DFT results

At the r2SCAN+U level, FeK$_2$O$_4$Sr (#82) shows a K 3p PDOS per atom integrated over occupied states of 6.0, a centroid of the occupied K 3p PDOS (E$_{VBM}$ = 0) of -12.33 eV, a Fe 3d PDOS per atom integrated over occupied states of 5.7, a centroid of the occupied Fe 3d PDOS (E$_{VBM}$ = 0) of -4.55 eV, an O 2p PDOS per atom integrated over occupied states of 5.2 and a centroid of the occupied O 2p PDOS (E$_{VBM}$ = 0) of -1.55 eV.

According to r2SCAN meta-GGA, Sc2S3 (Pnma) has a Sc 3d PDOS per atom integrated over occupied states of 1.6, a S 3p PDOS per atom integrated over occupied states of 4.8 and a centroid of the occupied S 3p PDOS (E$_{VBM}$ = 0) of -2.40 eV.

At the r2SCAN meta-GGA level, CoNb$_6$Sn$_2$ (#189) shows a Nb 4d PDOS per atom integrated over occupied states of 4.3, a band center ε_4d − E$_F$ of occupied Nb states of -2.06 eV, a Co 3d PDOS per atom integrated over occupied states of 7.7, a band center ε_3d − E$_F$ of occupied Co states of -2.52 eV, a Sn 5s PDOS per atom integrated over occupied states of 1.2 and a band center ε_5s − E$_F$ of occupied Sn states of -8.37 eV.

According to r2SCAN+rVV10, CsInBr3 (P-1) has a Cs 5p PDOS per atom integrated over occupied states of 6.0, a centroid of the occupied Cs 5p PDOS (E$_{VBM}$ = 0) of -6.77 eV, an In 5s PDOS per atom integrated over occupied states of 1.1, a centroid of the occupied In 5s PDOS (E$_{VBM}$ = 0) of -4.53 eV, an In 5p PDOS per atom integrated over occupied states of 1.5 and a Br 4p PDOS per atom integrated over occupied states of 5.5.